Computed values

Compound & Symmetry & System & Method & Result \\
\hline
SrMg2Cu & Cmcm & - & BEEF-vdW & electronic density of states near the Fermi level (within about 0.4 eV) 0.552 states/eV per atom \\
copper silver scandium sulfide CuAgSc$_2$S$_4$ & I-4 & SL with (m, n) = (1, 1) & DFT-r2SCAN & strong optical absorption onset E$_{onset}$ at 10 μm⁻¹ 2.267 eV; power reflection coefficient at 589 nm 29.95 %; n at 589 nm 3.410; extinction coefficient k at 589 nm 0.153; n at 193 nm 1.974; extinction coefficient k at 193 nm 1.331 \\